Simulation summary

formula; symmetry; system; functional; remark; result
Sr adatom on a free-standing 1H-MoS2 monolayer with a nearest-neighbour S divacancy in the top layer; -; -; HSE06+rVV10 on r2SCAN+rVV10 geometries; the same calculation in r2SCAN+rVV10 missed its lab check; "binding energy at the global-minimum site with respect to the free atom, positive if bound 4.38 eV; ETS − E_free atom for penetration through the sheet 3.30 eV; energy of the lowest-energy site referenced to the adatom on the pristine sheet -2.74 eV; energy difference between the penetration transition state and an adatom on the pristine sheet, positive if the transition state is higher 4.94 eV"
nitrogen adatom on free-standing single-layer phosphorene; -; -; dielectric-dependent range-separated hybrid r2SCAN; "the same atoms are lower as another defect; such values missed their lab check"; "(+/0) CTL above the VBM 0.69 eV; (+/0) CTL below the CBM 1.46 eV; ε(+1/0) vs. vacuum -5.07 eV; (0/-) CTL above the VBM 1.24 eV; (0/-) CTL below the CBM 0.91 eV; ε(0/-1) vs. vacuum -4.52 eV"
copper interstitial in amorphous TiB2; -; relaxed from the largest voids, site-averaged; DFT-r2SCAN; a learned potential made the glass; "atoms-in-molecules (AIM) charge on Cu in its relaxed site -0.04 e; Bader volume of Cu at rest 11.4 Å^3; magnetic moment of Cu at its equilibrium site 0.0 μ_B; distance from Cu to its nearest neighbor at rest 2.02 Å"
sodium calcium tantalum oxide (Na2Ca2Ta3O10); I4/mmm; r2SCAN-relaxed structure; DFT-HSE06; -; mean Fermi velocity vF 8.04 ×10⁵ m/s
amorphous ternary oxide containing indium and zinc in a mole ratio of 1 to 3; -; O atom (neighbours Zn at 1.97 Å (which has 4 O), Zn at 2.00 Å (4 O), Zn at 2.02 Å (5 O), In at 2.11 Å (6 O)), pristine structure from quench run 1, 1 eV line broadening, absolute energy scale set by the measured peak of ZnO; r2SCAN with a full core hole; "not checked against measurements; a learned potential made the glass"; "O K-edge XAS peak cross-section (1st of 4 peaks) 0.98 Mb; σ_abs at O K-edge peak 2 of 4 0.83 Mb; maximum cross-section of the 3rd of 4 peaks in the O K-edge absorption spectrum 0.47 Mb; peak absorption cross section σ_peak at the oxygen K edge (4th peak out of 4) 0.48 Mb"
near-interface H interstitial at Al2O3 on GaN(0001); -; site in GaN, distance to interface 1 = 2.5 Å, GaN(0001) of Ga polarity next to Al2O3, q = +1: bound to 1 N, q = -1: bound to 2 Ga; DFT-HSE06; "one site in one model; this method missed its lab check"; isotropic hyperfine coupling constant A_iso of the 1H nucleus with the most spin density, charge state 0 1181.0 MHz
gas-phase reaction BBr3 + HCOOH → BBr2OCHO + HBr; -; -; transition-state theory with Eckart tunneling on ωB97M-V//ωB97X-D3(BJ); "this method missed its lab check on rates; overstated, as the saddle lies below the reactants"; "log₁₀[k∞(100 °C)/(cm³ molec⁻¹ s⁻¹)] -13.1; log₁₀[k∞(200 °C)/(cm³ molec⁻¹ s⁻¹)] -13.4; log₁₀[k∞(300 °C)/(cm³ molec⁻¹ s⁻¹)] -13.6; log₁₀[k∞(400 °C)/(cm³ molec⁻¹ s⁻¹)] -13.6"
loss of the I ligand (Al(acac)I* → Al(acac)* + I*) over Al/Sc-terminated Al3Sc(111); -; acac: acetylacetonate; RPBE//rev-vdW-DF2; the top lies below the separated reactants or products; activation energy from the adsorbed reactant -0.31 eV
amorphous SiO2 with 4.1 Si-CH3 per nm²; -; "C atom (in a molecule with no bond to the surface; bonded to 3 H and S) of intact adsorbed MeSO3H, coverage 0.69 per nm²"; PBEsol ΔSCF on r2SCAN+rVV10 geometries; "not checked against measurements; one small patch, and a learned potential made the glass"; C 1s core-electron binding energy shift (ΔCEBE) from C attached to 3 H and one S in gaseous MsOH -2.01 eV
amorphous Si3N4 with 4.3 NH2 and 4.3 NH per nm²; -; "tricarbonyl(cycloheptatriene)molybdenum adsorbed on a full inhibitor layer of acetic acid (bound by AcOH + NH2* → C2H3O2* + NH3; 4.3 per nm²), less one molecule per cell,, 1.16 nm² cell"; r2SCAN+rVV10; "not checked against measurements; one patch of a glass that a learned potential made; the slab has a lower form"; energy of molecular adsorption, with negative values meaning bound -0.86 eV
gas-phase reaction Zn(C2H5)Cl → Zn(C2H5) + Cl; -; -; a collision-limit estimate on ωB97M(2)//PBE0-D3(BJ) with Lindemann falloff; not checked against measurements; log10 of an upper bound on the rate constant in s⁻¹ at 300 °C, in 100 Pa of N2 -24.4
amorphous phase of In-Ga-Zn-O with 2:1:2 cation stoichiometry; -; "Zn atom (neighbours O at 2.05, 2.09, 2.10, 2.18 and 2.20 Å; nearest metal Zn at 3.00 Å), melt-quench model no. 2, without defects"; DFT-r2SCAN; "not checked against measurements; a learned potential made the glass"; Zn 1s binding energy shift without final-state effects, relative to the Zn average in the defect-free film 0.31 eV
the gas-phase dissociative electron attachment e⁻ + GeCl3(acac) → GeCl2(acac) + Cl⁻; -; acac: acetylacetonato; B2GP-PLYP-D3(BJ)//ωB97X-D3(BJ); not checked against measurements; thermochemical onset at 0 K -0.07 eV
monoclinic HfO2; P2_1/c; Ti_Hf defect, charge +1, spin 1/2, about C1 symmetry, nucleus: Hf with 7 O at 2.03 to 2.27 Å, 2.27 Å from the atom with the most spin; DFT-HSE06; -; "spin-up minus spin-down electron count in the atom's Voronoi cell -0.010 electrons; integrated p spin density inside the atomic PAW sphere -0.001 electrons; d-projected spin magnetization within the atom's PAW sphere -0.010 electrons"
AlH adsorbed on the Rh(111) surface; -; -; RPBE//rev-vdW-DF2; the same calculation in rev-vdW-DF2 missed its lab check; E_form (ref. Al(s), H2(g)) -1.12 eV
Y-doped rutile TiO2 with 2 Y replacing Ti and 1 O vacancy per 8 formula units; -; min-energy config. found, (001) film, +2% biaxial strain, SG Imm2, ideal rutile axes, a ≤ b, monodomain, 0 K, const. strain; DFT-PBEsol; "the same calculation in r2SCAN+rVV10 missed its lab check; undoped rutile TiO2 comes out much too soft"; "average static dielectric constant 38.9; static out-of-plane permittivity 39.8; static εr (E ∥ a) 38.5; b-axis static k value 38.5; static dielectric constant along c 39.8"